1. Ti6PdIn (space group No. 200), Au substitutional on Pd (Au_Pd), sublattice concentration 1/4: rVV10 DOS within ~0.4 eV of E_F 1.334 states/eV per atom
2. TaSe3 (tantalum triselenide) (space group No. 11): HSE06 DOS within ~0.4 eV of E_F 0.122 states/eV per atom